Simulation summary

compound & symmetry & system & theory & result \\
\hline
Fe$_{2}$Pd$_{4}$CuAg & P4/mmm, #123 & superlattice, 2/2 stacking & PBEsol & density of states within about 0.4 eV of the Fermi level 0.715 states/eV per atom; spin polarisation near the Fermi level -48.98 %; largest spin moment on one atom 2.986 μB; magnetocrystalline anisotropy (positive for an easy axis) -0.009 meV/atom; magnetocrystalline anisotropy per volume (positive for an easy axis) -0.100 MJ/m³; orbital moment of the most magnetic element 0.067 μB \\
Mg$_{2}$Y$_{3}$Zn & P$\bar{3}$m1, #164 & - & HSE06 & density of states within about 0.4 eV of the Fermi level 0.742 states/eV per atom \\
Ti$_{2}$Mo$_{2}$GeSi & P4mm, #99 & - & vdW-DF3-opt2 & density of states within about 0.4 eV of the Fermi level 0.882 states/eV per atom \\
Ti$_{4}$GeB$_{2}$P & P$\bar{6}$m2, #187 & - & r2SCAN & density of states within about 0.4 eV of the Fermi level 0.427 states/eV per atom \\
Zr$_{2}$HfTiSi$_{4}$ & P2$_{1}$, #4 & superlattice, 2/2 stacking & r2SCAN & density of states within about 0.4 eV of the Fermi level 0.311 states/eV per atom \\
HfTaCr$_{4}$ & F$\bar{4}$3m, #216 & - & PBEsol & density of states within about 0.4 eV of the Fermi level 0.732 states/eV per atom; shear modulus (Hill average) 89.75 GPa; Young's modulus (Hill average) 238.7 GPa; elastic constant C11 342.4 GPa; elastic constant C12 179.2 GPa; elastic constant C44 95.65 GPa \\
PdNi$_{2}$ & P$\bar{3}$m1, #164 & - & PBEsol+SOC & density of states within about 0.4 eV of the Fermi level 1.495 states/eV per atom; largest spin moment on one atom 0.731 μB; largest orbital moment on one atom, in size 0.066 μB \\
ZrNiGe & Pnma & - & r2SCAN & density of states within about 0.4 eV of the Fermi level 0.430 states/eV per atom \\
Au$_{4}$In$_{4}$BiSb & P$\bar{3}$m1, #164 & superlattice, 1/1 stacking & rMS-RPBEl & density of states within about 0.4 eV of the Fermi level 0.405 states/eV per atom \\
ordered Hf$_{0.5}$Ti$_{0.5}$Ge$_{2}$ & Amm2, #38 & - & LDA & density of states within about 0.4 eV of the Fermi level 0.367 states/eV per atom \\
Hf$_{4}$AgHgN$_{2}$ & P$\bar{3}$m1, #164 & superlattice, 2/2 stacking & LDA & density of states within about 0.4 eV of the Fermi level 0.450 states/eV per atom \\
bct tin & I4/mmm, #139 & - & r2SCAN-L & density of states within about 0.4 eV of the Fermi level 0.566 states/eV per atom \\
IrPtSi$_{2}$ & Pmc2$_{1}$, #26 & superlattice, 1/1 stacking & HSEsol & density of states within about 0.4 eV of the Fermi level 0.109 states/eV per atom \\
CsRbCd$_{2}$Sb$_{2}$ & P4mm, #99 & - & r2SCAN & density of states within about 0.4 eV of the Fermi level 0.111 states/eV per atom; shear modulus (Hill average) 9.95 GPa; Young's modulus (Hill average) 25.47 GPa; elastic constant C11 42.89 GPa; elastic constant C12 10.70 GPa; elastic constant C13 11.75 GPa \\
Sr$_{2}$La$_{2}$CoRh & C2/m, #12 & superlattice, 2/2 stacking & r2SCAN+rVV10 & density of states within about 0.4 eV of the Fermi level 0.929 states/eV per atom \\
CaCoAuSiGe & P$\bar{4}$m2, #115 & superlattice, 2/2 stacking & PBEsol & density of states within about 0.4 eV of the Fermi level 0.577 states/eV per atom; spin polarisation near the Fermi level -14.92 %; shear modulus (Hill average) 49.34 GPa; Young's modulus (Hill average) 127.6 GPa; largest spin moment on one atom 1.035 μB; Poisson's ratio (Hill average) 0.293 \\
SrCaMg2Cu4 & P4/mmm & 1 + 1 superlattice & WC & density of states within about 0.4 eV of the Fermi level 0.442 states/eV per atom \\
C15 NbCr$_{2}$ & Fd$\bar{3}$m, #227 & - & AM05 & density of states within about 0.4 eV of the Fermi level 1.143 states/eV per atom \\
Pt2Ni & I4/mmm & - & HSE06 & density of states within about 0.4 eV of the Fermi level 0.370 states/eV per atom; spin polarisation near the Fermi level -21.58 %; largest spin moment on one atom 1.309 μB \\
Sc$_{4}$Au$_{2}$TlCd & P4/mmm, #123 & superlattice, 1/1 stacking & AM05 & density of states within about 0.4 eV of the Fermi level 0.928 states/eV per atom \\
CsCl-type rhodium aluminide & - & - & LDA & density of states within about 0.4 eV of the Fermi level 0.336 states/eV per atom \\
TaAu4Ag & P4/mmm & - & GAM & density of states within about 0.4 eV of the Fermi level 0.476 states/eV per atom \\
FeNiZn4Ag2 & P4/mmm & - & SOGGA & density of states within about 0.4 eV of the Fermi level 0.531 states/eV per atom; spin polarisation near the Fermi level -26.94 %; largest spin moment on one atom 2.288 μB \\
Ti5Cr & P-62m & - & TM & density of states within about 0.4 eV of the Fermi level 1.419 states/eV per atom; spin polarisation near the Fermi level 18.88 %; largest spin moment on one atom 2.595 μB \\